DFT results

- monoclinic ThZrTiO6 (space group No. 8), +1.6% uniaxial deformation along [100]: DD-RSH-CAM+SOC calculated band gap 6.36 eV
- monoclinic Sc2AlNbO7 (space group No. 8): DFT-PBEsol calculated band gap 4.21 eV
- monoclinic ordered CdS0.75Se0.25 (space group No. 6): MS1 calculated band gap 1.37 eV
- Pb2LaNbO6 (space group C2/m): DFT-r2SCAN calculated band gap 2.38 eV
- monoclinic SrClI (space group No. 12): r2SCAN+rVV10 calculated band gap 4.89 eV
- HgAl2Po4 (space group I-4), +3% biaxial strain in the (001) plane: HSE12s calculated band gap 0.82 eV
- BaRuNi3O8 (space group R-3m): DFT-HSE06 calculated band gap 1.67 eV
- monoclinic K3MgZn2As3O12 (space group No. 5): DFT-HSE06 calculated band gap 5.19 eV
- orthorhombic ordered TaAs0.5P0.5 (space group No. 44), ordering with Imm2 symmetry, 50% of pairs unlike: MS-B86bl calculated band gap 0.00 eV
- KTlBiH (space group P3m1): WC calculated band gap 0.00 eV
- rhombohedral V3Al2C2N3 (space group No. 160), biaxially strained by -3% in the (10-10) plane: PBEsol+DMFT calculated band gap 0.00 eV
- AgAuCaO2 (space group C2/c): B1WC calculated band gap 2.39 eV